Calculations on Ni3Se8Ta2 (Pbam) with perturbation theory (r2SCAN) yield an optical dielectric constant (AMSET input) of 14.5.
With r2SCAN+U, we obtain for CrO7P2Tl (P21/c) a site magnetic moment (max.) of 2.41 Bohr magnetons, a magnetisation μ0M of 0.00 T and an energetic preference for ferromagnetism over the lowest-lying alternative ordering of -1 meV per magnetic atom.
With r²SCAN, we obtain for ordered CdTe0.8S0.2 (R3m) a largest eigenvalue of κ_lat (r2SCAN, phonon BTE, T = 300 K) of 3.66 W/(m K).
Calculations on CuIrMg2O6 (R3) with r²SCAN yield a cell volume per atom of 10.3 Å³/atom.
With r²SCAN, we obtain for the (031) surface of CaGe6N8 (Imm2) (remark: may be polar) a surface energy γ of 1.59 J/m².
Calculations on AsCaLi (Pnma) with HSE06 yield a calculated bandgap energy of 1.80 eV.
Calculations on CEr3Se2 (P-3m1) with r²SCAN yield a r2SCAN electron-phonon resistivity at 300 K in the lowest-resistivity direction of 27.77 μΩ-cm, a resistivity ratio of the least conductive to the most conductive direction at the r2SCAN level of 1.05, a Ziman resistivity ρe-ph at T = 77 K (r²SCAN) of 4.88 μΩ-cm, a temperature coefficient of the phonon-limited resistivity at 300 K in r2SCAN of 0.368 % per K, an electron momentum relaxation time at 300 K (Drude model) of 9.5 fs and a Drude plasma frequency calculated with r2SCAN of 4.28 eV.
With HSE06, we obtain for K2CeCu2S4 (C2/m) a cell volume per atom of 22.6 Å³/atom.